BaCa2Ru2O7 in P42/mnm was studied in r2SCAN+rVV10 (remark: the magnetic order is undecided), where its largest local moment equals 1.09 Bohr magnetons, its saturation magnetization equals 0.31 T, its absolute DOS spin polarization at EF equals 92 % and its magnetic energy difference ΔE = E_other − EFM (lowest-energy other order) equals 0.0 meV per magnetic atom.

The (2 0 1) face of BaLa2BC2O in Cmcm was studied in r²SCAN, where its surface formation energy equals 0.69 J/m².

Within r²SCAN, Eu3Sc4O9 in R3 is found to have a largest local moment of 6.70 Bohr magnetons, a saturation magnetization of 1.13 T and a magnetic energy difference ΔE = E_other − EFM (lowest-energy other order) of 4.4 meV per magnetic atom.

Co4BeGeB2 in I4/mcm was studied in r²SCAN, where its shear elastic modulus equals 109 GPa and its Young's modulus of elasticity equals 278 GPa.